{"formula": "silicon dioxide", "sg": "P6₂22, no. 180", "xc": "revPBE", "remark": "doubtful: it includes the strain energy of another functional's geometry", "formation energy [eV per atom]": -2.65, "lab value": "SiO2 (cristobalite): formation enthalpy -909.5 kJ/mol (298 K)"}
{"formula": "Zr₃O", "sg": "P6₃22, no. 182", "xc": "DFT-r2SCAN", "remark": "doubtful: it includes the strain energy of another functional's geometry", "formation energy [eV per atom]": -1.55}
{"formula": "TaRuIrCo", "sg": "Pmmm, no. 47", "xc": "revTPSS", "remark": "doubtful: it includes the strain energy of another functional's geometry", "formation energy [eV per atom]": -0.38}
{"formula": "Ti₇SiC₈", "sg": "P3m1, no. 156", "xc": "rev-vdW-DF2", "formation energy [eV per atom]": 0.28}